{"compound": "Zr2RuGa8", "space_group": "P4/mmm", "system": "In_Ga (site 2 of 3), 1/32 substitution", "method": "PET-OMAD-S (machine-learned potential)", "substitution energy [eV]": 0.40}
{"compound": "chalcopyrite CdSnAs2", "space_group": "I-42d", "system": "Ga substituting for Cd, 1 in 8", "method": "DFT-HSE06", "remark": "doubtful", "substitution energy [eV]": 0.47}